| formula | space group | system | method | remark | theoretical band gap [eV] |
|---|---|---|---|---|---|
| MgGe6 | Cmcm | - | HSE06 | doubtful: it relaxed to a cell whose proportions differ from the given one's by over 8% | 0.00 |
| Hg2Mg2Sr | I4/mmm | (100)-plane biaxial strain: +2.4% | HISS | - | 0.00 |
| Al5Ga2As2Sb5 | R3m | - | PBEsol | - | 0.27 |
| cesium uranate | I4/mmm | under biaxial strain of +2.25% in the (001) plane, other dimensions fixed | optB88-vdW | - | 1.75 |
| Sn2BiSbTe5 | P1 | P1 order with 67% unlike pairs | BLYP | - | 0.00 |
| carbon dioxide | Pnma | Pnma starting geometry | r²SCAN0 | - | 9.49 |
| ordered Sr0.5Ca0.5AgAs0.5P0.5 | P-3m1 | under biaxial strain of +3% in the (0001) plane, other dimensions fixed | HSE06 | - | 0.36 |
| NbBiSn2O6 | R3 | +1.5% axial strain in the [11-20] direction | r²SCAN+rVV10 | - | 2.04 |